{"formula": "additional C atom in a-Ta4N", "case": "in one cell, at the highest saddle of the easiest endless path, with nearby atoms Ta 2.01, Ta 2.02, Ta 2.11, Ta 2.20 Å away, without zero-point energy", "xc": "PBEsol on rescaled r²SCAN geometries", "remark": "not checked against measurements; a cell of the glass isn't fully settled; the settled glass's own saddles weren't calculated, which makes the barrier unsure; a most stable site has a host atom moved to another place, and a lower one may have been missed; for H in metallic glasses such barriers are mostly above the measured ones; a learned potential made the glass", "activation energy of the diffusion coefficient [eV]": 2.40}
{"formula": "an extra Br atom in amorphous WSi2", "case": "in one cell, at the highest saddle of the easiest endless path, with nearby atoms Si 2.40, W 2.48, Si 2.50, Si 2.57, Si 2.72 Å away, without zero-point energy", "xc": "r²SCAN", "remark": "not checked against measurements; a site's energy may be too low, if the glass itself settled; a most stable site has a host atom moved to another place, and a lower one may have been missed; for H in metallic glasses such barriers are mostly above the measured ones; a learned potential made the glass", "activation energy of the diffusion coefficient [eV]": 3.77}
{"formula": "an extra Ar atom in amorphous WSi2", "case": "in one cell, at the highest saddle of the easiest endless path, with nearby atoms Si 2.39, W 2.39, Si 2.80 Å away, without zero-point energy", "xc": "r²SCAN", "remark": "not checked against measurements; a site's energy may be too low, if the glass itself settled; a cell of the glass isn't fully settled; the settled glass's own saddles weren't calculated, which makes the barrier unsure; a most stable site has a host atom moved to another place, and a lower one may have been missed; the chain of hops may not join up in DFT; for H in metallic glasses such barriers are mostly above the measured ones; a learned potential made the glass", "activation energy of the diffusion coefficient [eV]": 5.39}
{"formula": "additional N atom in a-Ta50Si20N30", "case": "mean over cells, without zero-point energy", "xc": "PBEsol on rescaled r²SCAN geometries", "remark": "not checked against measurements; the glass itself settled at a site, which makes this unsure; exchange with the host's own atoms wasn't searched, and may be easier; for H in metallic glasses such barriers are mostly above the measured ones; a learned potential made the glass", "activation energy of the diffusion coefficient [eV]": 2.19}
{"formula": "additional O atom in a-Ti35Si22N43", "case": "in one cell, at the highest saddle of the easiest endless path, with nearby atoms Si 1.70, Ti 1.98, Ti 2.09 Å away, without zero-point energy", "xc": "PBEsol on rescaled r²SCAN geometries", "remark": "not checked against measurements; a site's energy may be too low, if the glass itself settled; a cell of the glass isn't fully settled; the settled glass's own saddles weren't calculated, which makes the barrier unsure; a most stable site has a host atom moved to another place, and a lower one may have been missed; for H in metallic glasses such barriers are mostly above the measured ones; a learned potential made the glass", "activation energy of the diffusion coefficient [eV]": 2.44}
{"formula": "additional C atom in a-Ta50N32O18", "case": "mean over cells, without zero-point energy", "xc": "r²SCAN", "remark": "not checked against measurements; a most stable site has a host atom moved to another place, and a lower one may have been missed; a cell of the glass isn't fully settled; the settled glass's own saddles weren't calculated, which makes the barrier unsure; leaves out a cell with no converged saddle; for H in metallic glasses such barriers are mostly above the measured ones; a learned potential made the glass", "activation energy of the diffusion coefficient [eV]": 3.61}
{"formula": "additional C atom in a-TaC", "case": "mean over cells, without zero-point energy", "xc": "r²SCAN", "remark": "not checked against measurements; the glass itself settled at a site, which makes this unsure; a cell of the glass isn't fully settled; the settled glass's own saddles weren't calculated, which makes the barrier unsure; a most stable site has a host atom moved to another place, and a lower one may have been missed; the chain of hops may not join up in DFT; exchange with the host's own atoms wasn't searched, and may be easier; for H in metallic glasses such barriers are mostly above the measured ones; a learned potential made the glass", "activation energy of the diffusion coefficient [eV]": 3.24}
{"formula": "additional O atom in a-Mo36Si18N46", "case": "mean over cells, without zero-point energy", "xc": "PBEsol on rescaled r²SCAN geometries", "remark": "not checked against measurements; the glass itself settled at a saddle, which makes this unsure; a most stable site has a host atom moved to another place, and a lower one may have been missed; for H in metallic glasses such barriers are mostly above the measured ones; a learned potential made the glass", "activation energy of the diffusion coefficient [eV]": 2.99}
{"formula": "an extra F atom in amorphous W2C", "case": "in one cell, at the highest saddle of the easiest endless path, with nearby atoms W 2.13, W 2.18, W 2.24, C 2.26, C 2.40, W 2.48, W 2.65, W 2.72 Å away, without zero-point energy", "xc": "RPBE on rescaled r²SCAN geometries", "remark": "not checked against measurements; a most stable site has a host atom moved to another place, and a lower one may have been missed; for H in metallic glasses such barriers are mostly above the measured ones; a learned potential made the glass", "activation energy of the diffusion coefficient [eV]": 2.25}
{"formula": "additional F atom in a-Ta50Si20N30", "case": "in one cell, at the highest saddle of the easiest endless path, with nearby atoms Ta 2.02, Si 2.27, Ta 2.36, Ta 2.50 Å away, without zero-point energy", "xc": "RPBE on rescaled r²SCAN geometries", "remark": "not checked against measurements; the glass itself settled at a site, which makes this unsure; for H in metallic glasses such barriers are mostly above the measured ones; a learned potential made the glass", "activation energy of the diffusion coefficient [eV]": 2.72}
{"formula": "additional O atom in a-W39Si23N38", "case": "in one cell, at the highest saddle of the easiest endless path, with nearby atoms Si 1.70, Si 1.76, Si 1.83, W 2.42 Å away, without zero-point energy", "xc": "PBEsol on rescaled r²SCAN geometries", "remark": "not checked against measurements; a site's energy may be too low, if the glass itself settled; a cell of the glass isn't fully settled; the settled glass's own saddles weren't calculated, which makes the barrier unsure; a most stable site has a host atom moved to another place, and a lower one may have been missed; a lower path may have been missed; for H in metallic glasses such barriers are mostly above the measured ones; a learned potential made the glass", "activation energy of the diffusion coefficient [eV]": 3.33}